Task: estimate the ωB97X-D3(BJ) result for gaseous Sn(MeCp)2⁻ (doublet, rearranged, anion of: bis(methylcyclopentadienyl)tin).
Answer: shortest Sn-C distance 2.491 Å